First-principles data

| Formula | Symmetry | Case | Functional | Remark | Result |
|---|---|---|---|---|---|
| HfZrO$_4$ (HZO) | Pc | Ta atom occupying a Hf lattice site paired with a Ga atom occupying a Hf lattice site, polar orthorhombic phase, Hf and Zr in alternate (001) planes, charge -1, spin 1/2, about C1 symmetry, nucleus: Ga with 6 O at 1.94 to 2.24 Å, part of the defect, 3.69 Å from the atom with the most spin | HSE06 | - | C$_Q$(⁶⁹Ga) 8.83 MHz; electric field gradient asymmetry parameter 0.76; spin-up minus spin-down electron count in the atom's Voronoi cell 0.000 electrons |
| Nb_5 cluster adsorbed on Ir(111) | - | most stable horizontal arrangement | r²SCAN+rVV10 | - | minimum intra-cluster Nb-Nb bond length 2.79 angstrom; d$_{min}$(Ir_surf) 2.46 angstrom; sum of the Bader charges of the cluster atoms 3.73 e; Σm_Hirshfeld over the cluster atoms (spin only) 3.0 μB; E$_{adh}$, frozen free-cluster reference (positive = bound) 22.42 eV |
| interstitial oxygen in amorphous indium zinc oxide (In:Zn = 2:1) | - | site where the 0 charge state forms a peroxide anion, each O coordinated to two In, at 2.21 and 2.37 Å for one O and 2.18 and 2.18 Å for the other | HISS | a learned potential made the glass; not checked against measurements, and a related check on crystals missed; one site in one model; includes a lasting rearrangement of the glass | transition level ε(2-/0) measured down from the CBM 1.07 eV; transition level ε(2-/0) measured from the VBM 1.76 eV |
| aqueous conversion of [Sc(C3H3O4)(H2O)5]²⁺ (pentagonal bipyramidal, singlet, ligand bound by 2 carboxyl O, protonated at carboxyl O) to [Sc(C3H3O4)(H2O)6]²⁺ (capped trigonal prismatic, singlet, ligand bound by 1 carboxyl O, protonated at carboxyl O) | - | balanced by liquid water; ligand, in any protonation state: malonate | PBE0-D3(BJ)/SMD//B3LYP-D4 with no outer waters | not checked against measurements | ΔG° at 25 °C 12.1 kJ/mol |
| diamond (carbon) | - | Mg at a substitutional site paired with Al at a substitutional site, charge 0, spin 1/2, about Cs symmetry, nucleus: Mg with 9 C at 1.82 to 2.09 Å and 1 Al at 2.16 Å, part of the defect, 3.59 Å from the atom with the most spin | PBEsol on HSE06 geometries | - | C$_Q$(²⁵Mg) 8.83 MHz; spin-up minus spin-down electron count in the atom's Voronoi cell 0.010 electrons |
| Σ3 (22-1)/(001)[1-10] asymmetric tilt grain boundary in fcc Cu | - | extension normal to the interface at 0 K, in-plane cell vectors frozen, 42-site bicrystal, minimum width 2.5 Å, interfaces 13 Å apart, 450 eV kinetic energy cutoff, strain relative to the solute-free bicrystal length, tensile stress positive | RPBE | - | normal component of stress at 18% extension 16.0 GPa |
| Cr adatom on Ag(100) | - | - | r²SCAN+rVV10 | this method missed its lab check on metal adatoms | ΔE$_{ads}$ from the free atom (negative = exothermic) -2.061 eV |
| hydroxylated (0001) surface of α-Al$_2$O$_3$ with a bridging OH density of 15.3 nm⁻² | - | C atom (in a molecule with no bond to the surface; bonded to 3 H and C; one of 3 alike) of intact adsorbed (3-aminopropyl)triethoxysilane, θ = 0.73 nm⁻² | r²SCAN+rVV10 | - | C–H bond length 1.09 angstrom; carbon–carbon bond length 1.51 angstrom; height z (z = 0 at the top heavy atom of the adsorbate-free surface) 3.4 angstrom |